First-principles data

With r2SCAN meta-GGA, we obtain for Zr₃PdCu₂Al₃ (No. 189) an Im ε_inter at ħω = 0.5 eV of 40, an Im ε_inter at ħω = 0.75 eV of 43, an Im ε_inter at ħω = 1 eV of 37, an Im ε_inter at ħω = 1.25 eV of 35, an Im ε_inter at ħω = 1.5 eV of 27 and an Im ε_inter at ħω = 2 eV of 20.